Compound & Case & Functional & Remark & Stable charge state for EF from EV to EC in In0.5Ga0.5As [e] \\
\hline
an As vacancy near the interface of Al2O3 on cation-terminated In0.5Ga0.5As(001) & 7.9 Å into the In0.5Ga0.5As from interface 2, the lower cation-terminated (001) face of In0.5Ga0.5As against Al2O3, at a site bonded to 2 Ga + 2 In & HSE & one site in one model; shallow levels aren't counted & 1 \\